Calculated properties

| Crystal | Symmetry | System | Method | Calculated maximum gap around the Fermi energy [eV] | Calculated gap between the highest occupied and lowest unoccupied levels [eV] |
|---|---|---|---|---|---|
| tetragonal Ti2Pt2SiGe | P-4m2, No. 115 | - | HSE06 | 1.741 | 1.741 |
| monoclinic InAl4Sb5 | Cm, No. 8 | tin replacing antimony (site 5 of 5), site fraction 1/15 | PBE | 0.562 | 0.000 |